Sn₃PbF₁₂ (space group P4/mmm) / GGA-PBEsol (remark: doubtful: the cell and its end members may not have kept one structure) / SnF₃–PbF₃ mixing energy (Fm3̄m endmembers as reference): -12.21 meV atom⁻¹
Rb₂OsF₆ (space group Fm3̄m) / vdW-DF-cx / D(E) averaged from about 0.4 eV below to about 0.4 eV above E_F: 0.466 states/eV per atom / spin polarization near E_F: -99.21 % / maximum site-projected spin moment: 1.451 Bohr magnetons
Fe₇Si (100) (space group I4/mmm), film 5.9 angstroms in thickness / HISS (remark: doubtful: it includes the strain energy of another functional's geometry) / γ_surf: 1.85 J m⁻²
Sc2SnN (space group R-3m) / r²SCAN+D3(BJ) / D(E) averaged from about 0.2 eV below to about 0.2 eV above E_F: 0.269 states/eV per atom / average band velocity magnitude at E_F: 5.774 10⁵ m/s
La₆CoZn₂ (space group P6̄2m) / r²SCAN / unit cell dimension a: 8.787 Å / unit-cell edge length c: 3.815 Å
Zr₃GeO₈ (space group I4̄2m) / HSE12 / computed width of the largest electronic gap close to E_F: 6.299 eV / computed HOMO-LUMO gap: 6.299 eV
Cs₂AcBiTe₄ (space group P2/m) / HSE / atomic volume: 43.9 Å3/atom
chalcopyrite zinc silicon diphosphide / r²SCAN / atomic volume: 18.9 Å3/atom
CuInSbS₄ (space group Imma) / r²SCAN / ρ: 4.774 g cm⁻³ / mean nearest-neighbour distance: 2.398 Å / unit cell dimension a: 7.407 Å / cell length b: 7.503 Å / unit-cell edge length c: 10.72 Å / average distance from Cu to its 4 nearest neighbors: 2.308 Å
MnNi₂Ga₃ (101) (space group P4/mmm), film 10.5 angstroms in thickness / r²SCAN / mean nearest-neighbour distance: 2.476 Å / extent of the slab's atomic coordinates along the surface normal: 9.784 Å / minimum atomic pair distance r_min: 2.363 Å
In4NP2As (space group Pm), neutral In vacancy (site 1 of 4), 32-atom cell / r²SCAN / greatest distance moved by any host atom: 0.683 Å
RuCuAl₃ (110) (space group I4mm), film 6.6 angstroms in thickness / GGA-PBEsol / γ_surf: 1.43 J m⁻²
Mg₃Ga (111) (space group Pm3̄m), film 12.5 angstroms in thickness / PBEsol+D3(BJ) (remark: doubtful) / D(E) averaged from about 0.2 eV below to about 0.2 eV above E_F: 0.418 states/eV per atom
OsBiSe (010) (space group P2₁/c), film 9.6 angstroms in thickness / rev-vdW-DF2 / workfunction: 4.61 eV
Ti4Fe (space group I4/m), (101) surface, 11.0 Å film / r²SCAN / γ_surf: 2.34 J m⁻²
SrAu₂AgGe (space group Imm2) / PET-OMAD-S (machine-learned potential) / Hill shear modulus: 16.10 GPa / E_Hill: 45.13 GPa / Poisson's ratio from the Hill-averaged bulk and shear moduli: 0.402 / aggregate compressional wave velocity V_P: 3.093 km/s / polycrystalline transverse sound velocity: 1.254 km/s / Debye temperature derived from elastic moduli: 152.1 K